Simulation summary

H/Si(100)-(2×1) (1 ML, one H per dimer atom), C atom (in C5H5Mn; bonded to H, 2 C and Mn; one of 5 alike) of the adsorbed product of the step Si-H* + MnCp2 → Si-Mn(C5H5)* + CpH, adsorbate coverage of 0.85 per nm² by r²SCAN ΔSCF on r²SCAN+rVV10 geometries (remark: not checked against measurements; the product may have lower forms) => C 1s chemical shift referenced to the carbon atom bonded to 4 H in the free CH4 molecule -1.16 eV, initial-state contribution to the C 1s core-level shift relative to C bonded to 4 H in gas-phase CH4 1.63 eV, final-state relaxation contribution to the C 1s chemical shift from carbon bonded to 4 hydrogen atoms in the free CH4 molecule -2.79 eV
pristine ZrN(100), ordered monolayer of the thiol C8H18S (R-SH → RS* + ½ H2, R = octyl), 3.82 × 10¹⁴ molecules/cm², 2 per cell by rev-vdW-DF2 (remark: this kind of calculation missed its lab check) => film thickness from the topmost atom of the uncoated substrate to the topmost atom of the monolayer, ignoring hydrogen 8.9 Å
beta-Ga2O3 (C2/m), S on O's site next to Zn on Ga's site, charge 0, spin 1/2, on the Ga site with 4 O at a mean 1.84 Å and the O site with 3 Ga at a mean 1.91 Å, about Cs symmetry, nucleus: Ga with 5 O at 1.94 to 2.12 Å and 1 S at 2.32 Å, 2.32 Å from the atom with the most spin, mean of 2 alike by hybrid DFT (HSE06) (remark: this charge is never the stable one; the isotropic part lacks core polarization) => smallest-magnitude principal value of the ⁶⁹Ga hyperfine tensor -49.6 MHz, ⁶⁹Ga A-tensor eigenvalue of intermediate magnitude -49.8 MHz, largest-magnitude principal value of the ⁶⁹Ga hyperfine tensor -51.8 MHz
gaseous Rh(SiClF2)Cl2 by PW6B95-D3(BJ)//ωB97X-D3(BJ) => singlet–triplet splitting E(S) − E(T) 4.7 kJ/mol
8-formula-unit perovskite BaZrO3 cell containing 2 Ga in place of Zr and 1 vacant O site, lowest-energy supercell configuration found, free of stress, orthorhombic Amm2, pseudocubic cell edges a ≤ b ≤ c by r²SCAN+rVV10 (remark: not checked against measurements; its symmetry isn't settled) => lattice parameter along the a axis 4.126 Å, b lattice parameter 4.126 Å, unit-cell edge length c 4.189 Å, formula-unit volume 71.33 Å3, average inter-octahedral bond angle at the shared anions 175.6 °
cleavage of hydrogen from surface-bound CH3N(CH2)CH2, with CH3N(CH)CH2 and H both staying adsorbed, on NiAl(100) terminated by aluminum by harmonic transition-state theory on r²SCAN+rVV10//rev-vdW-DF2 (remark: the same calculation in rev-vdW-DF2 missed its lab check on barriers) => log10 of the forward rate coefficient in s⁻¹ at 200 °C 1.7, log10 of the forward rate coefficient in s⁻¹ at 300 °C 3.9, log10 of the forward rate coefficient in s⁻¹ at 400 °C 5.4, log10 kb (s⁻¹ per site, unit coverages) at 300 °C 2.6
nitrogen-containing Σ = 3 (110) twist boundary in body-centred cubic W, interstitially segregated, 4.69 solute atoms per square nanometre by PBEsol with spin–orbit coupling + Landauer transport (remark: the same calculation in r2SCAN missed its lab check on pure metals' clean boundaries; the functionals differ widely on the added resistance; may not be converged) => ΔRA relative to the clean boundary 0.020 fΩ m², area-normalized resistance 1.66 fΩ m², mean electron reflectance 55.5 %, Landauer–Büttiker conductance per unit area 0.3339 ×10¹⁵ S/m²
SiCl4* → SiCl3* + Cl* step on Co/Si-terminated CoSi(100) carrying 3.2 preadsorbed N,N'-dimethylacetamidinate (Me-amd) ligands per nm², 1.56 nm² cell, Me-amd: N,N'-dimethylacetamidinate by harmonic transition-state theory on rev-vdW-DF2 (remark: this method missed its lab check on clean surfaces' barriers; the layer has a lower arrangement that the search missed; the barrier may be too low, as DFT didn't follow the whole path; a lower path may have been missed; any barrier to entering the layer is left out; may be too fast, as any rise to the separated fragments isn't counted) => log10 of the unblocked reaction probability per gas-surface encounter at 300 °C (no blocking by the layer) -2.4
β-Si3N4(0001) with 6.0 NH2/nm² and 6.0 NH/nm², band of the twist of NH2 bonded to two Si (mixed with the Mo-N stretch of N bonded to Mo and Si; one mode per cell) at the reacting site after the step N-MoF5* + NH3 → N-MoF4(NH2)* + HF (earlier: MoF6 binds at N-H and loses F as HF; one surface proton had also moved), simulation cell of 1.5 nm² by DFT-PBEsol (remark: such values missed their lab check in r2SCAN+rVV10; the product may have lower forms) => band position (harmonic approximation) 1115 cm⁻¹
protolytic elimination of HF from AlF3 + CH3SH to form Al(CH3S)F2 in the gas phase by r²SCAN-D4//ωB97X-D3(BJ) => 298 K reaction enthalpy 72.6 kJ/mol
α-quartz SiO2(10-10) with 7.6 vicinal silanols per nm², after adsorbing 0.8 HF per nm², reaction HF(g) → HF(surface, split or whole), 1.31 nm² cell by r²SCAN+rVV10 (remark: not checked against measurements) => average reaction energy from zero to this coverage -0.85 eV
ordered Hf0.5Zr0.5O2 (Cmmm, orthorhombic), gadolinium replacing zirconium by DD-RSH-CAM => displacement of Gd from the lattice site in charge state +1 0.04 Å
the aqueous cleavage of the Si-N bond of SiF3-N(SiH3)2 (a cluster model of silicon nitride) by H3PO4, no further explicit waters, etchant at 1 mol/L, associative path by DLPNO-CCSD(T)/CBS//B3LYP-D4 plus ωB97M-V/SMD solvation (remark: this method missed its lab check) => complexation free energy at 25 °C (reactant complex minus separated reactants) 33.1 kJ/mol, ΔG‡(TS1) vs. separated reactants (Si–O formation, 25 °C) 38.7 kJ/mol, G_rel of the 1st intermediate (adduct, T = 25 °C, referenced to separated reactants) 32.0 kJ/mol, G_rel of the 2nd TS (H transfer, 25 °C, reference: reactants at infinite separation) 54.0 kJ/mol, relative free energy at 25 °C of the adduct formed as the second intermediate, with the sum of the isolated reactants set to zero 20.2 kJ/mol, TS3 free energy vs. free reactants (Si-N bond rupture, 25 °C) 32.2 kJ/mol
Ti (titanium) (P63/mmc, hexagonal), phosphorus at an interstitial site, most stable position, P coordination: 6 Ti by DFT (r2SCAN) (remark: rough, from a coarse k-mesh) => relaxation volume ΔV_rel 21.1 Å3
baddeleyite (zirconium(IV) oxide), technetium replacing zirconium, μ_tot(q = -2) = 1 μB, μ_tot(q = -3) = 2 μB by hybrid DFT (HSE06) (remark: the spin is unsure; a lower electronic state was found; one charge is never the lowest (negative U); such energies were too low in their lab check) => vertical photoionization energy for electron emission from charge state -3 2.08 eV
the aqueous cleavage of the Si-N bond of Si(SiH3)2(NH2)-NHSiH3 (a cluster model of silicon-rich nitride) by H3PO4, 3 further explicit waters, etchant at 1 mol/L, associative path by ωB97M-V/SMD//B3LYP-D4 (remark: this method missed its lab check; the change with temperature is unreliable; rough, as its top isn't a saddle; ωB97M-V's Si-N barriers are far below those from measured etch rates) => ΔG‡ at 80 °C (maximum rise in G from the reactants or any prior minimum) 29.9 kJ/mol, log₁₀(k_TST/s⁻¹) per bond (80 °C, [etchant] = 1 M) 8.4, ΔG‡ at 160 °C (maximum rise in G from the reactants or any prior minimum) 45.8 kJ/mol, log₁₀(k_TST/s⁻¹) per bond (160 °C, [etchant] = 1 M) 7.4